Simulation summary

DFT-PBEsol predicts that La₃Ga₄ intermetallic (Immm) has an elastic-constant Debye temperature TD of 232.3 K.
HSE12 predicts that NiGaSi₂O₆ (R3) has a highest spin moment of any atom of 1.688 Bohr magnetons.
PET-OMat-S (machine-learned potential) predicts that Sc₄Ni₅Zn intermetallic (P4/mmm) has a GH of 44.29 GPa, an E_VRH of 117.2 GPa, a C11 of 148.3 GPa, a C12 of 95.25 GPa, a C13 of 85.20 GPa and a C33 of 164.5 GPa.
sX-LDA gives a neutral Br vacancy (V_Br) in a sheet of BiSeBr (36-atom supercell) (remark: doubtful) an E_vac − E_VBM of 5.57 eV.
DFT-PBEsol gives a B dopant on a Te site (B_Te) (12-fold site) in keithconnite (Pd₂₀Te₇) (1/7 substitution) a ΔE_sub of 1.80 eV.
MS0 gives a Zr dopant on a Ba site (Zr_Ba) (14-fold site) in Ba₂Mg₃Si₄ (barium magnesium silicide) (P1̄) (1/8 substitution) (remark: doubtful: it includes the strain energy of another functional's geometry) a ΔE_sub of 2.52 eV.
DFT-HSE06 predicts that a (101̄0) slab of Ca₃CuIn₃Si₂ (calcium copper indium silicide) (P6̄2m) (film thickness 12.5 Å) (remark: doubtful: it includes the strain energy of another functional's geometry) has a surface formation energy of 0.86 J/m².
DFT-r2SCAN gives a neutral Zr vacancy (Vac_Zr) (site 3 of 4) in Zr₄VC₂N₃ (Imm2) (30-atom supercell) a D(E) averaged from about 0.4 eV below to about 0.4 eV above EF of 0.299 states/eV per atom.
LAK predicts that Ge₂Te₃ (P3̄1m) has a D(E) averaged from about 0.4 eV below to about 0.4 eV above EF of 0.327 states/eV per atom.
DFT-HSE06 gives a (100) slab of BaHfWN₄ (barium hafnium tungsten nitride) (P2₁/m) (film thickness 10.8 Å) a theoretical smallest valence-to-conduction band gap at the same k-point of 2.362 eV.
HSE03 gives a (001) slab of FrCdI₃ (francium cadmium iodide) (C2/m) (film thickness 18.2 Å) an electron affinity χ of 2.68 eV.
DFT-PBEsol gives Co5Pd (P4/mmm) a heat of formation of 0.06 eV atom⁻¹.
DFT-r2SCAN gives In₅P₃AsSb (Cm) a unit cell dimension a of 14.23 Å, a cell length b of 4.296 Å and a cell length c of 10.53 Å.
SevenNet-l3i5 (machine-learned potential) predicts that a neutral Ag vacancy (V_Ag) (next to 9 Ag and 3 Cu) in Ag₃Cu₂ intermetallic (R3̄m) (35-atom cell, Ag-rich growth conditions) has an E_form of 0.82 eV.
DFT-PBEsol predicts that Ag₃Sn intermetallic (Imm2) has a theoretical energy band gap of 0.00 eV. In the lab, Ag3Sn (Pmmn) shows a band gap of 0 eV (a metal, no gap).
DFT-PBEsol predicts that an O dopant on a F site (O_F) in InCdGaF₆ (indium cadmium gallium fluoride) (P312) (1/18 substitution) has a theoretical maximum bandgap in the neighbourhood of the Fermi energy of 1.278 eV and a theoretical ε(lowest unoccupied) − ε(highest occupied) of 0.104 eV.
B3PW91 predicts that a neutral Se interstitial (Seᵢ) in PbCd₃Se₂Te₂ (Pm) (32-atom supercell) has a theoretical maximum bandgap in the neighbourhood of the Fermi energy of 2.099 eV and a theoretical ε(lowest unoccupied) − ε(highest occupied) of 2.099 eV.
r²SCAN-L predicts that a neutral Al vacancy (V_Al) (site 2 of 4) in ordered Sr₀.₇₅Ca₀.₂₅Al₂ (Cm) (36-atom supercell) has a D(E) averaged from about 0.4 eV below to about 0.4 eV above EF of 0.495 states/eV per atom.
DFT-HSE06 predicts that HfTi₂N₃ (hafnium titanium nitride) (P1̄) has a D(E) averaged from about 0.4 eV below to about 0.4 eV above EF of 0.332 states/eV per atom.
SOGGA gives Zr₂In intermetallic (C2/m) a D(E) averaged from about 0.2 eV below to about 0.2 eV above EF of 0.681 states/eV per atom.
DFT-r2SCAN gives a neutral Si vacancy in K2SiH6 (P-3m1) (54-atom cell) (remark: doubtful: the result may have an error that comes from the set-up or the analysis) an average outward displacement of the defect's nearest neighbors of -0.568 Å.
DFT-HSE06 gives a neutral Al-on-As antisite defect (Al_As) in In₃AlP₂As₂ (C2) (32-atom supercell) a theoretical ε(lowest unoccupied) − ε(highest occupied) of 0.000 eV and a highest spin moment of any atom of 0.000 Bohr magnetons.
r²SCAN+D3(BJ) gives ordered Zr₀.₅Ti₀.₅Se₃ (P1̄) a heat of formation of -1.10 eV atom⁻¹.
DFT-r2SCAN predicts that the (001) surface of Sc2NO (C2/c) (8.9 Å film) has an average nearest-neighbor distance of 2.158 Å, a separation of the film's two opposite outermost atomic planes of 6.728 Å and a shortest interatomic distance d_min of 2.104 Å.
DFT-HSE06 gives MgCdZnSe₃ (magnesium cadmium zinc selenide) (Imm2) an atomic volume of 26.1 Å³ per atom.
DFT (LDA) predicts that a neutral I-on-Cu antisite defect (I_Cu) in CuI₃ (copper iodide) (P1̄) (32-atom cell, Cu-rich growth conditions) (remark: doubtful: it includes the strain energy of another functional's geometry) has an E_form of 0.22 eV.
HSE12s gives Fe₅Pd intermetallic (P2/m) a D(E) averaged from about 0.4 eV below to about 0.4 eV above EF of 0.370 states/eV per atom, a spin polarization near EF of -38.37 % and a highest spin moment of any atom of 3.514 Bohr magnetons.
r²SCAN+D3(BJ)-ATM predicts that Ti₃Si₂ (titanium silicide) (P4/mbm) has a D(E) averaged from about 0.4 eV below to about 0.4 eV above EF of 0.728 states/eV per atom.
DFT-r2SCAN gives Zn substituting for Ga (next to 6 Ga, 6 Pd and 1 Pt) in PtPd3Ga4 (R3) (1 in 16) (remark: doubtful: the k-mesh, or the interpolation on it, may be too coarse) a D(E) averaged from about 0.4 eV below to about 0.4 eV above EF of 0.308 states/eV per atom.
DFT-PBEsol gives the (110) surface of HfZr2Ag (P4/mmm) (11.1 Å film) (remark: doubtful) a D(E) averaged from about 0.2 eV below to about 0.2 eV above EF of 1.275 states/eV per atom.
WC predicts that the (010) surface of Ga2Ti2O7 (P21/c) (14.7 Å film) has an E_vac − E_VBM of 7.12 eV.
PBEsol+U+SOC predicts that CsRb2Cr3Se6 (Cm) has a highest spin moment of any atom of 3.331 Bohr magnetons and a largest single-atom μ_orb (magnitude) of 0.007 Bohr magnetons.